Cs2AuH5 (space group I4mm), -1% (001) biaxial strain / SevenNet-l3i5 (machine-learned potential) / volume 23 Å³ per atom
ZrGa6 (space group Fm-3m) / OFR2 / energy of formation -0.2 eV per atom